DFT results

r2SCAN+rVV10 predicts that Hf(NEtMe)4 adsorbed on bare C54-TiSi2(001) (coverage 0.64 per nm², intact) (remark: the thin slab distorts; the surface is metastable, as it has a lower form) has a shortest bond from adsorbate Hf to surface Si of 2.88 Å, a shortest bond from adsorbate N to surface Ti of 2.12 Å, a largest change in Hf-N bond length on adsorption of 0.312 Å, a largest change in C-N bond length on adsorption of 0.040 Å and a largest change in C-H bond length on adsorption of 0.011 Å. rev-vdW-DF2 predicts that HfF adsorbed on Si-terminated HfSi(210) (axes b < c < a) has a shortest bond from adsorbate Hf to surface Si of 2.59 Å, a shortest bond from adsorbate Hf to surface Hf of 3.15 Å and a Hf-F bond length within the adsorbate of 1.92 Å.